Computed values

Compound  Space group  Functional  Remark  Result
TiCl2I  #63  N12  doubtful: the cell's symmetry or starting geometry may have kept it from a lower structure  calculated band gap 0.00 eV
La4AgZn2Al  #12  DFT-r2SCAN  -  formation energy -0.32 eV/atom